Simulation summary

[PBEsol] Pt6Hf2B (Fm-3m): volume per atom = 15.2 A^3/atom